Computed values

DFT (r2SCAN) predicts that barium calcium carbonate (11$\bar{2}$2) (No. 150) (O termination above 2 O, O, O and CaC, from the bulk band edges) has an ionization energy of 5.99 eV.